Computed values

Calculations on Zr2Rh (space group Fd-3m) with r2SCAN yield a formation energy of -0.57 eV per atom. With r2SCAN, we obtain for KCuSe (space group R3m) a formation energy of -0.71 eV per atom.